{"formula": "Ga4Al3N7", "sg": "Cm", "case": "substitutional Zn on the Ga site (site 4 of 4), substituted fraction x = 1/8", "xc": "MACE-MPA-0 (machine-learned potential)", "substitution energy [eV]": 1.6}